Computed values

According to RPBE//rev-vdW-DF2, CFC(O)O* → CC(O)O* + F* on Ru(0001) (remark: not checked against measurements) has a ΔE of reaction with adsorbates at infinite separation of -0.92 eV.